PBE+D3 predicts that the Mg2AsI (11-20) surface in #160 (4.5 Å film) has an ionisation energy of 5.31 eV.

DFT-PBE predicts that the orthorhombic nickel monogermanide (100) surface in #62 (5.4 Å film) has a DOS within ~0.2 eV of EF of 0.646 states/eV per atom.

PBE+D3(BJ) predicts that CdIn3 in #194 (remark: doubtful) has a N(EF) of 0.435 states/eV per atom.

DFT-PBEsol gives CSi3 in #160 a mean atomic volume of 14.2 Å³ per atom.